First-principles data

hexagonal HfMoN2 (P-6m2, #187) by DFT (PBEsol) -> enthalpy of formation -1.10 eV per atom
monoclinic Mg2CdZnS4 (Pm, #6) by DFT-LDA -> enthalpy of formation -1.13 eV per atom
trigonal Cd2Hg2SeTe3 (P3m1, #156) by AM05 (remark: doubtful: it includes the strain energy of another functional's geometry) -> enthalpy of formation -0.28 eV per atom
trigonal TiSiC2 (P3m1, #156) by RPBE (remark: doubtful: it includes the strain energy of another functional's geometry) -> enthalpy of formation -0.14 eV per atom